Calculated properties

Mg$_3$Pt electrode on a-Al$_2$O$_3$ / r2SCAN with HSE06 band edges (remark: a learned potential made the glass; doubtful) / hole barrier: 4.93 eV
cubic CsF(100) grown on cubic SnF$_3$(110), coincidence cell 3 / r2SCAN+rVV10 / work of separation: 0.403 J/m² / shortest distance across: 2.15 Å / interface dipole: -2.16 eV
orthorhombic Ag$_3$Sn(100) grown on columbite CaNb$_2$O$_6$(100) / r2SCAN+rVV10 / shortest distance across: 2.36 Å / interface dipole: 3.22 eV
cubic Li$_2$S(111)/cubic Mg$_2$Sn(111) interface / r2SCAN+rVV10 with HSE06 band edges / valence offset (film less substrate): -3.51 eV / conduction offset (film less substrate): 0.771 eV
Ti5Si3 on AlGaAs2(110) / r2SCAN with HSE06 band edges (remark: this method failed a lab check: a barrier's change between two contacts on one III–V crystal; this method failed a lab check: a barrier's change between two nitrides or other such compounds on Si or Ge) / electron barrier: 0.675 eV / hole barrier: 1.06 eV
rhombohedral SrCN$_2$(01$\bar{1}$2) grown on cubic GaAs(110) / r2SCAN+rVV10 / work of separation: 0.863 J/m² / shortest distance across: 2.19 Å / interface dipole: -2.79 eV
fcc Cu(100) grown on rock-salt MgO(100), coincidence cell 2 / r2SCAN+rVV10 / shortest distance across: 2.20 Å / interface dipole: 1.53 eV
orthorhombic perovskite NaMgF$_3$(010) grown on tetragonal Ba$_3$SiO$_5$(110) / r2SCAN+rVV10 / work of separation: 1.39 J/m² / shortest distance across: 1.95 Å / interface dipole: 0.749 eV